| Compound | Space group | System | Method | Remark | Highest Γ-point phonon frequency [cm⁻¹] |
|---|---|---|---|---|---|
| PbNaSb | P6$_{3}$mc | - | PET-MAD-S 1.6+D3(BJ) (machine-learned potential) | without LO-TO splitting | 162 |
| AlIn$_{2}$P$_{3}$ | Imm2 | - | r2SCAN meta-GGA | without LO-TO splitting | 421 |
| ordered In$_{0.25}$Ga$_{0.75}$As$_{0.25}$Sb$_{0.75}$ | R3m | -4.5% (0001) biaxial strain, out-of-plane dimension fixed | DFT (PBEsol) | without LO-TO splitting | 266 |
| ordered In$_{0.25}$Ga$_{0.75}$N | R3m | [1-100], [11-20] shear strain component = +2.25% | HSE06 hybrid DFT | without LO-TO splitting | 739 |
| CdCu$_{2}$SiSeTe$_{3}$ | Cm | - | HISS | without LO-TO splitting | 402 |
| Al$_{2}$CaO$_{4}$ | Cmcm | - | MACE-MPA-0 (machine-learned potential) | without LO-TO splitting | 746 |
| Al4As3Sb | Pmm2 | - | PET-OMAD-S (machine-learned potential) | without LO-TO splitting | 363 |
| Cu$_{2}$BeGeTe$_{4}$ | I-42m | - | r2SCAN meta-GGA | without LO-TO splitting | 452 |